{"formula": "Ac3Si6N11", "sg": "Pmmn", "xc": "HSE06 hybrid DFT", "calculated band gap [eV]": 4.05}
{"formula": "LiCd₂Zn₂AlS₆", "sg": "I4̄2d", "xc": "HSE06 hybrid DFT", "calculated band gap [eV]": 3.37}
{"formula": "In3GaSnSe3S", "sg": "Pa-3", "xc": "HSE06 hybrid DFT", "calculated band gap [eV]": 1.96}
{"formula": "HfZr₄N₄", "sg": "I4/m", "xc": "HSE06 hybrid DFT", "calculated band gap [eV]": 0.00}
{"formula": "NaLiO", "sg": "Pnma", "xc": "HSE06 hybrid DFT", "calculated band gap [eV]": 5.43}
{"formula": "Dy₁₅AsO₂₄", "sg": "P1", "xc": "HSE06 hybrid DFT", "remark": "4f levels left out", "calculated band gap [eV]": 4.59}
{"formula": "NaCuCdSiSe4", "sg": "I-4", "xc": "HSE06 hybrid DFT", "calculated band gap [eV]": 2.11}
{"formula": "Ga₂AsTe", "sg": "P3̄m1", "xc": "HSE06 hybrid DFT", "calculated band gap [eV]": 0.92}
{"formula": "SrCa₂Pb₄S₇", "sg": "C2/m", "xc": "HSE06 hybrid DFT", "calculated band gap [eV]": 2.40}
{"formula": "Mg₄ZnO₅", "sg": "Cmmm", "xc": "HSE06 hybrid DFT", "calculated band gap [eV]": 4.51}
{"formula": "Cu2Ti3O7", "sg": "P-1", "xc": "r²SCANh", "calculated band gap [eV]": 2.04}
{"formula": "Fe₆O₇", "sg": "C2", "xc": "r²SCAN+U+rVV10", "calculated band gap [eV]": 0.34}